At the r2SCAN+rVV10//rev-vdW-DF2 level, SiFI₂* → SiI₂* + F* on Co/Si-terminated CoSi(100) (remark: the same calculation in rev-vdW-DF2 missed its lab check; the slab's lower magnetic state isn't used) shows a reaction barrier measured from the adsorbed reactant of 1.74 eV. At the r2SCAN level, an In atom (bonded to 6 O; 3.83 Å from the defect) at an O vacancy (charge 0; the missing O was bonded to 2 In, 1 Ga and 1 Zn; nearest metals Ga at 1.6 Å, Zn at 1.7 Å, In at 2.5 Å, In at 3.2 Å and Ga at 3.8 Å) in a-InGaZnO4 at a low density of 5.24 g/cm³ (remark: such values missed their lab check, which had only other elements; a learned potential made the glass) shows an indium-115 quadrupolar coupling C_Q of 245 MHz and an electric field gradient asymmetry parameter of 0.70. According to PBEsol, the 16-formula-unit anatase TiO2 cell containing 1 Be_Ti and 1 oxygen vacancy (V_O) (most favorable arrangement found, P1 symmetry, no external stress) (remark: not checked against measurements) has a softest optical mode frequency at Γ (47 atoms per cell, LO-TO splitting not included) of 70 cm^-1 and a frequency of the hardest optical Γ mode in the 47-atom cell with no LO-TO correction of 936 cm^-1. At the RPBE//rev-vdW-DF2 level, the loss of one O atom from adsorbed HCO to the Mo(321) surface, leaving CH* and O* shows a reaction barrier measured from the adsorbed reactant of 0.23 eV. At the ωB97M-V//ωB97X-D3(BJ) level, gaseous TeCl(SMe) (name: chloro(methanethiolato)tellurium) (remark: not checked against measurements) shows a vertical ionisation energy (VIE) of 8.57 eV, an ionization energy (adiabatic) of 8.33 eV, a VEA of 0.51 eV and an adiabatic electron affinity (EA_a) of 1.82 eV. At the r2SCAN+rVV10 level, HfO2 (T phase, P42/nmc symmetry) (lattice-matched to the polar phase's (001) plane under -1% biaxial strain, in its own preferred orientation by energy) shows an effective CN of Hf of 6.7, a mean bond distance of Hf to its bonded neighbours of 2.134 angstrom, an effective CN of O of 3.3 and a mean bond distance of O to its bonded neighbours of 2.134 angstrom. At the LAK on r2SCAN geometries level, an O atom (bonded to 4 In; 3.00 Å from the defect) at an O vacancy holding one H (charge +1; as H on metal; the missing O was bonded to 3 In and 1 Ga; nearest metals In at 2.1 Å, In at 2.4 Å, In at 2.5 Å, Ga at 3.2 Å and Ga at 3.4 Å) in amorphous indium gallium oxide with an atomic In:Ga ratio of 3:1 (remark: such values missed their lab check; a learned potential made the glass; includes a lasting rearrangement of the glass) shows a NQCC C_Q for ¹⁷O of -2.73 MHz. At the RPBE//rev-vdW-DF2 level, cyclo[CH2CH2CH2CH2CH2CH2CHCH]* → cyclo[CH2CH2CH2CHCH2CH2CHCH]* + H* on Rh(111) shows a reaction barrier measured from the adsorbed reactant of 1.46 eV and an apparent activation barrier, referenced to the gas-phase reactant of 1.19 eV. At the r2SCAN level, interstitial Zr in SiZr2 in I4/mcm (remark: not checked against measurements; a lower path may exist) shows an in-plane migration volume ΔVm (basal plane) of 1.7 Å3, an effective attempt frequency from the Vineyard formula, within the basal plane of 5.0 THz and a magnitude of the imaginary frequency at the saddle point for basal-plane migration of 1.7 THz. According to ωB97M-V//ωB97X-D3(BJ), the gas-phase dissociative electron attachment e⁻ + ZrCp(NH2) → Zr(NH2) + Cp⁻ (remark: not checked against measurements; a ground state's spin is unsure) has a 0 K thermochemical threshold energy of 2.66 eV. According to rev-vdW-DF2//r2SCAN+rVV10, the reaction Hf(NMe2)4 → C8H23HfN4* + H* (by C-H scission; Hf(NMe2)4 = tetrakis(dimethylamido)hafnium) at a full inhibitor layer of 1-hexyne (bound by BuCCH → C6H9* + ½ H2; 5.4 per nm²), less one molecule per cell, on W (110), bare (1.48 nm² supercell) (remark: not checked against measurements; a product has no bond to the surface, and might desorb) has a reaction energy from the separated reactants to the adsorbed products of 0.44 eV. According to HSE06, substitutional Mg on the Hf site in ordered Hf0.5Zr0.5O2 in Pc (polar orthorhombic phase, Hf and Zr in alternate (001) planes, charge -1, spin 1/2, about C1 symmetry, nucleus: Mg with 6 O at 2.10 to 2.21 Å, part of the defect, 2.11 Å from the atom with the most spin) (remark: the isotropic part lacks core polarization) has a ²⁵Mg isotropic hyperfine coupling constant of 2.68 MHz and an axial component b of the ²⁵Mg hyperfine tensor (A∥ = A_iso + 2b) of -0.25 MHz. At the RPBE on r2SCAN geometries level, Pt diffusing by the vacancy mechanism in NTi in Fm-3m (N-site substitutional–vacancy pair, vacancy also on the N site) (remark: not checked against measurements; activation energies built on it missed their lab check) shows a migration barrier in all three dimensions of 3.07 eV and an energy of the highest solute–vacancy exchange transition state above the lowest-energy solute–vacancy pair of 1.63 eV. At the r2SCAN level, As on Si's site next to interstitial O in 4H-SiC in P63mc (in its lowest form at each charge) (remark: not checked against measurements) shows a (+/−) level relative to the valence band maximum of 1.69 eV, a pressure coefficient of the (+1/-1) transition level relative to the valence band maximum of -1 meV/GPa and a pressure coefficient of the depth of the (+1/-1) charge transition level below the conduction band edge of 3 meV/GPa. According to PBEsol on r2SCAN geometries, Mo_i in amorphous TaN (initial guess: largest voids, structure relaxed, mean across sites) (remark: not checked against measurements; a learned potential made the glass; the glass settled further at some sites) has a solution energy relative to bulk Mo of 0.51 eV. According to PBE0-D3(BJ), the gas-phase reaction cyclo[CHCHCHCHCHCHCHCH] → cyclo[CCHCHCHCHCHCHCH] + H has a molar reaction enthalpy at 298 K of 380.9 kJ mol⁻¹ and an entropy change of the reaction at 298 K and 1 bar of 131 J/(mol K). At the r2SCAN+rVV10 level, layered hexagonal (held flat) GaN with La on 33.3% of the cation sites (clamped to the wurtzite phase's (0001) plane at +1% biaxial strain, one quasi-random Ga32La16N48 cell) shows a cell volume divided by the number of cation sites of 30.32 Å3, a lattice parameter ratio c/a of 1.682 and an average in-plane stress (positive = tensile, negative = compressive) of -0.8 GPa. According to HSE06 on r2SCAN geometries, gallium interstitial in methylated silica glass (SiCOH) with two methyls per three silicon atoms (defect charge +2, EF at mid-gap, mean over cells (lowest-energy site in each)) (remark: not checked against measurements; the glass is a bond-switching model) has a solution energy relative to an isolated Ga atom of 1.79 eV. According to ωB97M(2)//PBE0-D3(BJ), the gas-phase reaction SbCl3(PH3) → SbCl3 + PH3 (remark: not checked against measurements; a ligand is only loosely held) has a bond dissociation enthalpy, ΔH_298 of 13.4 kJ mol⁻¹. At the r2SCAN level, diffusion of interstitial Al in IrO2 in P42/mnm (remark: not checked against measurements) shows a migration energy along [001] of 0.47 eV, a migration barrier in all three dimensions of 2.04 eV and a solution energy at the highest saddle point, relative to bulk Al of -0.91 eV. According to HSE06 on r2SCAN+rVV10 geometries, W_Hf at the 180° domain wall on (010) in polar orthorhombic HfO2 (space group Pca2_1) (Pbca-like wall, tetragonal mode reversed, polar layers in registry, charge state +2, defect at (0, 0, 0) in the nonpolar parent cell, one defect per 53 Å² of wall) (remark: not checked against measurements; uncorrected for its images' field, which can attract the wall) has a binding energy of the defect to the domain wall, positive for attraction of -0.010 eV and an absolute value of the defect energy difference between the two domains of 0.001 eV. At the r2SCAN level, Ge in Fd-3m (pure shear stress on the (110) plane in the [1-10] direction) shows a shortest Ge–Ge bond length at peak stress among bonds present in the unstrained crystal of 2.48 angstrom and a largest separation of initially neighboring germanium atoms at the highest stress reached of 2.50 angstrom. According to RPBE on r2SCAN+rVV10 geometries, the IrO2/o-Hf0.5Zr0.5O2/IrO2 stack in short circuit ((001)-oriented Pca2_1 film, O-terminated (100) electrodes) (8 cation planes thick, ordered alloy, rutile IrO2 strained to fit the film, abrupt single-domain model, polarization counted from cubic fluorite) (remark: not checked against measurements; the film became distorted at an interface) has an internal electric field along the film normal (positive along the polarization) of -9.2 MV/cm. According to HSE06, substitutional Ru on the Ti site in cubic O3SrTi has a nearest-neighbour Ru–O distance, charge state +1 of 1.93 angstrom, a Δr(Ru) from the lattice site, q = +1 of 0.00 angstrom, a nearest-neighbour Ru–O distance, charge state 0 of 1.92 angstrom, a Δr(Ru) from the lattice site, q = 0 of 0.00 angstrom, a nearest-neighbour Ru–O distance, charge state -1 of 2.00 angstrom and a Δr(Ru) from the lattice site, q = -1 of 0.00 angstrom.